Simulation summary

r2SCAN gives BaRh3Ge2 (space group P6/mmm, #191) a formation energy per atom of -0.71 eV per atom. r2SCAN predicts that Hf4N (space group Pm-3m, #221) has a mean atomic volume of 18.2 A^3/atom. N12 gives barium metatantalate (BaTa2O6) (space group Pbam, #55) a lowest zone-centre optic mode frequency (negative when imaginary) of 36.55 cm^-1. r2SCAN+rVV10 gives W3Si2Ge4 (space group C2, #5) a mean atomic volume of 14.4 A^3/atom. HSE06 gives CuTa2Sb3 (space group P-4m2, #115) (at the lattice parameters of CuZr2Sb3) a calculated Eg of 0.00 eV. HISS+SOC gives Mg2AuCu (space group P4/mmm) (on the lattice of Mg2AuAg) a calculated Eg of 0.00 eV. PBEsol gives palladium monogermanide (PdGe) (space group P2_13, #198) (under 10 GPa) a lowest zone-centre optic mode frequency (negative when imaginary) of 70.12 cm^-1. PET-OMat-S (machine-learned potential) predicts that CoPt2Sn (space group P4/mmm) (remark: not the ground state) has an elastic stiffness c44 of 71.19 GPa, a Poisson's ratio (Voigt–Reuss–Hill average) of 0.314, a polycrystalline longitudinal sound velocity of 4.132 km s⁻¹, a polycrystalline transverse sound velocity of 2.154 km s⁻¹ and a Debye characteristic temperature from elastic data of 287.4 K. r2SCAN+rVV10 gives ZrFe4Au (space group F-43m, #216) ((001) plane strained biaxially by -1.5%, remaining dimensions unchanged) an electronic density of states near the Fermi level (within about 0.2 eV) of 0.411 states/eV per atom, a spin polarisation of the electronic states near the Fermi level of -16.12 % and a largest local magnetic moment (spin contribution) of 2.606 μB. r2SCAN gives BeCd2Zn5S8 (space group R3m) (remark: without LO-TO splitting) an ω_max(Γ) of 611 cm^-1. PBEsol gives Pb2Zn2S3Se (space group P3m1) a mean atomic volume of 26.5 A^3/atom. HSE06 gives Pb5S2Se3 (space group Immm) a mean atomic volume of 28.3 A^3/atom. HISS predicts that NiCu3 (space group Pmmm, #47) (remark: doubtful: it includes the strain energy of another functional's geometry) has an energy difference ΔE with respect to the I4/mmm phase of 5.53 meV per atom. r2SCAN gives ordered Ba0.5Sr1.5Zn (space group P4mm, #99) an electronic density of states near the Fermi level (within about 0.2 eV) of 0.826 states/eV per atom, an isotropically averaged Drude plasma energy of 3.229 eV, an ab-plane unscreened plasma frequency of 3.474 eV, an intraband plasma frequency ωp (E ∥ c) of 2.675 eV, a directionally averaged resistivity–mean free path product of 22.39 10⁻¹⁶ Ω m² and a (ρλ)_ab of 19.36 10⁻¹⁶ Ω m². r2SCAN+D3(BJ)-ATM predicts that CaPdO3 (space group C2/m) (remark: without LO-TO splitting) has an ω_max(Γ) of 645 cm^-1. PBEsol predicts that RbCdIrBr4Cl2 (space group C2) (+3.6% biaxial strain in the (100) plane, other dimensions held) has a lowest zone-centre optic mode frequency (negative when imaginary) of 33.87 cm^-1, an average high-frequency dielectric constant of 3.446 and a mean long-wavelength refractive index of 1.857. rVV10 predicts that ordered GaTe0.5Se0.5 (space group P-6m2, #187) (uniaxial [11-20] strain of -1.2%) has an elastic strain energy of 0.866 meV per atom and a uniaxial normal stress (compression negative) of -0.824 GPa. RPA@r2SCAN gives VMoSe4 (space group P-6m2) a formation energy per atom of -0.76 eV per atom. PET-OMat-S (machine-learned potential) predicts that Ti3Ag (space group Pm-3n, #223) (remark: without LO-TO splitting) has an ω_max(Γ) of 289 cm^-1. HISS+SOC gives BaGe2Sn3 (space group P6/mmm, #191) (remark: doubtful: the k-mesh, or the interpolation on it, may be too coarse) an electronic density of states near the Fermi level (within about 0.2 eV) of 0.483 states/eV per atom. rVV10 gives ZrWS2Te2 (space group P3m1) (at 4 GPa) an electronic density of states near the Fermi level (within about 0.2 eV) of 0.508 states/eV per atom. PBEsol predicts that VTiCN (space group R3m, #160) (under 7.5 GPa) has a mean atomic volume of 8.9 A^3/atom. PBEsol predicts that Mo2RhNi (space group Pmmm, #47) has a lowest zone-centre optic mode frequency (negative when imaginary) of 131.1 cm^-1. PBEsol+SOC predicts that Mn2InGa2 (space group Cmmm, #65) (remark: not the ground state) has an electronic density of states near the Fermi level (within about 0.2 eV) of 0.679 states/eV per atom, a largest local magnetic moment (spin contribution) of 2.834 μB and a maximum absolute m_orb over all atomic sites of 0.034 μB.